Simulation summary

gas-phase protolysis Ir(EtCp)(CO)2 + CH3OH → Ir(CH3O)(CO)2 + EtCpH, EtCpH: 1-ethylcyclopentadiene
functional: r2SCAN-D4//ωB97X-D3(BJ)
remark: the same calculation in ωB97M-V missed its lab check on activation energies; the saddle lies below the separated products; part of the path wasn't followed, so the barrier may be higher
activation enthalpy at 298 K relative to the separated reactants on the singlet surface: 59.6 kJ mol⁻¹

gas-phase reaction CuI + SiCl3 → Cu + SiCl3I
functional: r2SCAN-D4//ωB97X-D3(BJ)
remark: the same calculation in ωB97M-V missed its lab check on activation energies; the saddle lies below the separated products
H(TS) − H(separated reactants) at 298 K on the doublet (S = 1/2) surface: -51.2 kJ mol⁻¹

the gas-phase ligand exchange SiHBr3 + SiH4 → SiH2Br2 + SiH3Br
functional: r2SCAN-D4//ωB97X-D3(BJ)
remark: not checked against measurements
activation enthalpy at 298 K relative to the separated reactants on the singlet surface: 173.2 kJ mol⁻¹

the gas-phase protolysis IrF6 + (CH3)2NNH2 → Ir(CH3N(CH3)NH)F5 + HF
functional: r2SCAN-D4//ωB97X-D3(BJ)
remark: the same calculation in ωB97M-V missed its lab check on activation energies; strong spin-orbit coupling is left out
quartet-path enthalpy barrier at 298 K measured from the separated reactants: -45.2 kJ mol⁻¹

gas-phase formation of Nb(OH)2F3 and HF from Nb(OH)F4 and H2O by protonolysis
functional: PBE0-D3(BJ)//ωB97X-D3(BJ)
remark: the same calculation in ωB97M-V missed its lab check on activation energies; the saddle lies below the separated products
activation enthalpy at 298 K relative to the separated reactants on the singlet surface: 3.2 kJ mol⁻¹

the gas-phase oxygen transfer IrCl(CO)2 + N2O → IrOCl(CO)2 + N2
functional: r2SCAN-D4//ωB97X-D3(BJ)
remark: the same calculation in ωB97M-V missed its lab check on activation energies; strong spin-orbit coupling is left out; a far lower saddle may exist
enthalpy of activation at 298 K (triplet pathway, from separated reactants): 174.3 kJ mol⁻¹

gas-phase formation of RhBrCl2 and HCl from RhCl3 and HBr by protonolysis
functional: PBE0-D3(BJ)//ωB97X-D3(BJ)
remark: the same calculation in ωB97M-V missed its lab check on activation energies; the saddle lies below the separated products; a ground state's spin is unsure
activation enthalpy at 298 K relative to the separated reactants on the singlet surface: -34.3 kJ mol⁻¹

gas-phase formation of SiH3OOH and HN(CH3)2 from SiH3N(CH3)2 and H2O2 by protonolysis
functional: PW6B95-D3(BJ)//ωB97X-D3(BJ)
remark: the same calculation in ωB97M-V missed its lab check on activation energies
activation enthalpy at 298 K relative to the separated reactants on the singlet surface: 44.4 kJ mol⁻¹

gas-phase abstraction Ti(CH3CH(CH3)O)4 + CH3 → Ti(CH3CH(CH2)O)(CH3CH(CH3)O)3 + CH4
functional: PBE0-D3(BJ)//ωB97X-D3(BJ)
remark: the same calculation in ωB97M-V missed its lab check on activation energies
H(TS) − H(separated reactants) at 298 K on the doublet (S = 1/2) surface: 36.0 kJ mol⁻¹

ligand swap between SiH[N(CH3)2]3 and GeH4 in the gas phase, forming SiH2[N(CH3)2]2 + GeH3N(CH3)2
functional: ωB97M-V//ωB97X-D3(BJ)
remark: not checked against measurements
activation enthalpy at 298 K relative to the separated reactants on the singlet surface: 136.1 kJ mol⁻¹

gas-phase formation of SiF3N(CH3)2 and H2 from SiHF2N(CH3)2 and HF by protonolysis
functional: PBE0-D3(BJ)//ωB97X-D3(BJ)
remark: the same calculation in ωB97M-V missed its lab check on activation energies
activation enthalpy at 298 K relative to the separated reactants on the singlet surface: 97.3 kJ mol⁻¹

gas-phase insertion TaH3Cp2 + SiCl2 → TaH2(SiHCl2)Cp2
functional: PBE0-D3(BJ)//ωB97X-D3(BJ)
remark: the same calculation in ωB97M-V missed its lab check on activation energies
activation enthalpy at 298 K relative to the separated reactants on the singlet surface: -68.3 kJ mol⁻¹

gas-phase metathesis of W(CH3)6 with SiH3N(CH3)2 to form W(N(CH3)2)(CH3)5 and SiH3CH3
functional: ωB97M-V//ωB97X-D3(BJ)
remark: not checked against measurements
activation enthalpy at 298 K relative to the separated reactants on the singlet surface: 139.5 kJ mol⁻¹

gas-phase reaction MoO2Br2 + Si(OH)3(Si(OH)3) → MoO2(Si(OH)3)Br + SiBr(OH)3, second reactant: a molecular model of an oxygen vacancy, which is an Si-Si bond; surface modeled: silica
functional: PBE0-D3(BJ)//ωB97X-D3(BJ) (ωB97X-V for some structures)
remark: not checked against measurements; another of the model's groups binds in the highest saddle, which may lie too low; a far lower saddle may exist
activation enthalpy at 298 K relative to the separated reactants on the singlet surface: 81.2 kJ mol⁻¹

the gas-phase ligand exchange MoO2F2 + SiCl4 → MoO2ClF + SiCl3F
functional: r2SCAN-D4//ωB97X-D3(BJ)
remark: not checked against measurements
activation enthalpy at 298 K relative to the separated reactants on the singlet surface: 61.3 kJ mol⁻¹

the gas-phase silylation SiF4 + SiHCl3 → SiCl3SiF3 + HF
functional: r2SCAN-D4//ωB97X-D3(BJ)
remark: not checked against measurements
activation enthalpy at 298 K relative to the separated reactants on the singlet surface: 286.4 kJ mol⁻¹